{"compound": "HfWSi", "space_group": "Pnma", "system": "Zn substituting for W, 1 in 8", "method": "r2SCAN+SOC", "density of states within about 0.4 eV of the Fermi level [states/eV per atom]": 0.349}
{"compound": "NiCu6Zn", "space_group": "P4/mmm", "method": "r2SCAN+rVV10+SOC", "density of states within about 0.4 eV of the Fermi level [states/eV per atom]": 0.351}
{"compound": "GaNb2C MAX phase", "system": "Au incorporated on the Nb sublattice, 1 of 16 replaced", "method": "optB88-vdW", "density of states within about 0.4 eV of the Fermi level [states/eV per atom]": 0.428}
{"compound": "tetragonal NiHf4Si", "space_group": "P4/mcc", "system": "neutral Si-on-Ni antisite, 24 atoms per supercell", "method": "r2SCAN+rVV10", "density of states within about 0.4 eV of the Fermi level [states/eV per atom]": 0.805}
{"compound": "MoSi7C8", "space_group": "I-4m2", "system": "B substituting for Si (site 1 of 2), 1 in 14", "method": "HSEsol", "density of states within about 0.4 eV of the Fermi level [states/eV per atom]": 0.068, "spin polarisation near the Fermi level [%]": 99.65, "net spin moment of the cell [μB]": 3, "largest spin moment on one atom [μB]": 0.852}
{"compound": "tetragonal IrRb3O4", "space_group": "I4/mmm", "method": "PBEsol", "density of states within about 0.4 eV of the Fermi level [states/eV per atom]": 0.402, "spin polarisation near the Fermi level [%]": 88.06, "shear modulus (Hill average) [GPa]": 18.28, "Young's modulus (Hill average) [GPa]": 46.86, "elastic constant C11 [GPa]": 86.64, "elastic constant C12 [GPa]": 40.19}
{"compound": "Sc4SnBiN2", "space_group": "P-6m2", "system": "P substituting for N, 1 in 8", "method": "MS-B86bl", "density of states within about 0.4 eV of the Fermi level [states/eV per atom]": 0.435}
{"compound": "rhombohedral CoFe4Ge2", "space_group": "R-3m", "method": "r2SCAN", "density of states within about 0.4 eV of the Fermi level [states/eV per atom]": 0.566, "spin polarisation near the Fermi level [%]": -35.39, "largest spin moment on one atom [μB]": 2.760}
{"compound": "monoclinic CrNb5CN5", "space_group": "Pm", "system": "Ta incorporated on the Nb sublattice (site 2 of 5), 1 of 10 replaced", "method": "r2SCAN", "remark": "not the ground state", "density of states within about 0.4 eV of the Fermi level [states/eV per atom]": 0.371, "spin polarisation near the Fermi level [%]": 6.23, "net spin moment of the cell [μB]": 6.055, "largest spin moment on one atom [μB]": 2.765}
{"compound": "C54 TiSi2", "space_group": "Fddd", "system": "Rh substituting for Ti, 1 in 12", "method": "r2SCAN", "density of states within about 0.4 eV of the Fermi level [states/eV per atom]": 0.321}
{"compound": "triclinic Sn2Ag8Mg", "space_group": "P-1", "system": "neutral missing Ag atom (site 1 of 4), 33 atoms per supercell", "method": "PBEsol", "density of states within about 0.4 eV of the Fermi level [states/eV per atom]": 0.287}
{"compound": "monoclinic Mo3TiS2Se6", "space_group": "Cm", "method": "HSE06+D3(BJ)", "density of states within about 0.4 eV of the Fermi level [states/eV per atom]": 0.171}
{"compound": "tetragonal Ga2Ti6N", "space_group": "P4/mmm", "method": "AM05", "density of states within about 0.4 eV of the Fermi level [states/eV per atom]": 1.086}
{"compound": "monoclinic AuMn2CrN", "space_group": "P2", "method": "vdW-DF-cx", "density of states within about 0.4 eV of the Fermi level [states/eV per atom]": 0.836, "largest spin moment on one atom [μB]": 2.900}
{"compound": "damiaoite (In2Pt)", "system": "Cd incorporated on the Pt sublattice, 12.5% Cd doping", "method": "HSE06", "density of states within about 0.4 eV of the Fermi level [states/eV per atom]": 0.333}
{"compound": "B2 VRu", "space_group": "Pm-3m", "system": "Rh substituting for V, 1 in 16", "method": "HSE06", "density of states within about 0.4 eV of the Fermi level [states/eV per atom]": 0.656}
{"compound": "cubic Pt2Ce", "space_group": "Fd-3m", "method": "HSE06", "density of states within about 0.4 eV of the Fermi level [states/eV per atom]": 1.371, "largest spin moment on one atom [μB]": 0.003}
{"compound": "monoclinic ordered TaMoSe3.5Te0.5", "space_group": "Pm", "method": "r2SCAN", "density of states within about 0.4 eV of the Fermi level [states/eV per atom]": 0.535}
{"compound": "monoclinic Al2AuZr2", "space_group": "C2/m", "system": "Pd incorporated on the Au sublattice, 16.7% Pd doping", "method": "mBEEF", "density of states within about 0.4 eV of the Fermi level [states/eV per atom]": 0.620}
{"compound": "hexagonal Nb2CN", "space_group": "P-6m2", "method": "r2SCAN+SOC", "density of states within about 0.4 eV of the Fermi level [states/eV per atom]": 0.380}
{"compound": "orthorhombic NiCo2Ru3WTi", "space_group": "I212121", "method": "PBEsol", "density of states within about 0.4 eV of the Fermi level [states/eV per atom]": 0.987, "energy of mixing from TiWRu3Co3 and TiWRu3Ni3 in the P-4m2 structure [meV/atom]": -2.902}
{"compound": "tetragonal Cu4Ca2Si3P", "space_group": "P4mm", "system": "neutral Si-on-P antisite, 40 atoms per supercell", "method": "LDA", "density of states within about 0.4 eV of the Fermi level [states/eV per atom]": 0.278}
{"compound": "LaYRh2Ge4", "space_group": "C2/m", "system": "Sn substituting for Ge (site 2 of 3), 1 in 16", "method": "PBEsol", "density of states within about 0.4 eV of the Fermi level [states/eV per atom]": 0.434}
{"compound": "tetragonal Mo5W2", "space_group": "I4/mmm", "system": "neutral missing W atom, 35 atoms per supercell", "method": "PBEsol", "density of states within about 0.4 eV of the Fermi level [states/eV per atom]": 0.591}
{"compound": "tetragonal NiIr3La2P4", "space_group": "P-4m2", "method": "OFR2", "density of states within about 0.4 eV of the Fermi level [states/eV per atom]": 0.559}
{"compound": "ZrTi2Ni9", "space_group": "C2/m", "system": "Mg substituting for Ti, 1 in 6", "method": "r2SCAN", "density of states within about 0.4 eV of the Fermi level [states/eV per atom]": 0.730}
{"compound": "cubic Fe4TaHf", "space_group": "F-43m", "method": "PBEsol", "density of states within about 0.4 eV of the Fermi level [states/eV per atom]": 1.081, "spin polarisation near the Fermi level [%]": -20.30, "shear modulus (Hill average) [GPa]": 89.66, "Young's modulus (Hill average) [GPa]": 234.6, "elastic constant C11 [GPa]": 296.9, "elastic constant C12 [GPa]": 157.4}
{"compound": "VPt3", "space_group": "Pm-3m", "system": "Y substituting for V, 1 in 8", "method": "HSE06", "density of states within about 0.4 eV of the Fermi level [states/eV per atom]": 0.452, "spin polarisation near the Fermi level [%]": 34.18, "largest spin moment on one atom [μB]": 1.947}
{"compound": "cubic Cr2WTa", "space_group": "Fm-3m", "system": "neutral missing Cr atom, 32 atoms per supercell", "method": "PBEsol", "density of states within about 0.4 eV of the Fermi level [states/eV per atom]": 0.718}
{"compound": "NbMo3SSe7", "space_group": "P3m1", "system": "Sb substituting for S, 1 in 4", "method": "HSE06", "density of states within about 0.4 eV of the Fermi level [states/eV per atom]": 0.241}
{"compound": "KNaLiNiO2", "space_group": "I-4m2", "method": "PBEsol+SOC", "remark": "doubtful: the average over energy may be far from the value at the Fermi level itself, and can even change the other way", "density of states within about 0.4 eV of the Fermi level [states/eV per atom]": 0.445}
{"compound": "monoclinic Al4CuCo2Ru", "space_group": "C2/m", "method": "BLYP", "density of states within about 0.4 eV of the Fermi level [states/eV per atom]": 0.409}